{"compound": "TiNbMo3Al3", "space_group": "Pmm2", "method": "DFT-PBEsol", "volume [Å³/atom]": 15}
{"compound": "VNi", "space_group": "P4/mmm", "system": "+1% uniaxial strain along [001]", "method": "DFT-PBEsol", "density of states within about 0.2 eV of the Fermi level [states/eV per atom]": 0.899, "mean Fermi velocity [10⁵ m/s]": 3.699, "energy relative to the unstrained cell [meV/atom]": 0.881, "uniaxial stress, positive in tension [GPa]": 2.797}